First-principles data

When an O–vacancy defect pair (O_N–V_B) in zincblende boron nitride (charge -1, spin 1/2, about Cs symmetry, nucleus: B with 4 N at 1.52 to 1.59 Å, 1.52 Å from the atom with the most spin, mean of 2 alike) is calculated with HSE06 (remark: in a test radical the isotropic part was over 25% off the all-electron value), the ¹¹B Fermi contact term A_iso is -17.8 MHz and the dipolar hyperfine coupling T of ¹¹B (A∥ = a_iso + 2T) is 2.95 MHz.